Simulation summary

With r2SCAN, we obtain for AsBi3Sb2Y6 [C2] (+3% uniaxial strain along [100]) a density of states N(E) averaged over approximately EF ± 0.4 eV of 0.129 states/eV per atom, an E(ε) − E(0) of 6.909 meV atom⁻¹ and an applied uniaxial stress (σ > 0 for tension) of 2.535 GPa.
With PBEsol, we obtain for AuCuSnTe3 [P21/m] a density of states N(E) averaged over approximately EF ± 0.4 eV of 0.462 states/eV per atom.
With vdW-DF3-opt2, we obtain for Sr7In3O2 [Cmmm] a density of states N(E) averaged over approximately EF ± 0.4 eV of 0.480 states/eV per atom.
Calculations on CuAu-I-type MnPt with LDA yield a density of states N(E) averaged over approximately EF ± 0.4 eV of 0.653 states/eV per atom and a highest spin moment of any atom of 3.429 Bohr magnetons. When it is measured, the ordered moment is 4.3 μB (for Mn, atomically ordered).
With r²SCAN+rVV10+SOC, we obtain for AgAu2CaIn3Y2 [Amm2] a density of states N(E) averaged over approximately EF ± 0.4 eV of 0.417 states/eV per atom.
Calculations on Pt5PdTe12 [C2/m] with rev-vdW-DF2 yield a density of states N(E) averaged over approximately EF ± 0.4 eV of 0.398 states/eV per atom.
Calculations on Ni3PdPt4Ga4 [Cm] with r2SCAN yield a density of states N(E) averaged over approximately EF ± 0.4 eV of 0.547 states/eV per atom.
With MS1, we obtain for orthorhombic MnCoSi [Pnma] (+1% biaxial strain in the (001) plane) a density of states N(E) averaged over approximately EF ± 0.4 eV of 0.390 states/eV per atom, a degree of spin polarisation around EF of -33.66 % and a highest spin moment of any atom of 3.213 Bohr magnetons. When unstrained MnCoSi (TiNiSi type, Pnma) is measured, the ordered moment is 3 μB (for Mn, approximate).
Calculations on CSi3 [P3m1] with r2SCAN yield a density of states N(E) averaged over approximately EF ± 0.4 eV of 0.145 states/eV per atom.
With PBEsol, we obtain for Al4CoMn4Rh7 [P-43m] a density of states N(E) averaged over approximately EF ± 0.4 eV of 0.565 states/eV per atom, a degree of spin polarisation around EF of 77.15 % and a highest spin moment of any atom of 3.258 Bohr magnetons.
Calculations on GeNi9Sb2 [P4/mmm] with r2SCAN yield a density of states N(E) averaged over approximately EF ± 0.4 eV of 0.685 states/eV per atom.
With PBEsol, we obtain for NW [P63mc] (+0.8% biaxial strain in the (0001) plane) a density of states N(E) averaged over approximately EF ± 0.4 eV of 0.387 states/eV per atom and an average of the two in-plane principal stresses (tension taken as positive) of 4.620 GPa.